Computed values

formula, symmetry, method, heat of formation [eV/atom]
InRbS6Si2, I4/mcm, DFT (r2SCAN), -0.9
ZrTiS6, Pm, HSE06+D3, -1.3
Lu2PdZn, Fm-3m, DFT (r2SCAN), -0.7
Cu2GaSr, R-3m, r2SCAN+rVV10, -0.3
Ca6N2SeSi, P4/mmm, hybrid DFT (HSE06), -1.0
NaP3Si2, Cc, r2SCAN+rVV10, -0.2
As2Ba2Zn, Ibam, r2SCAN+rVV10, -1.2
Y4HgCl12, C2/m, r2SCAN+rVV10, -2.5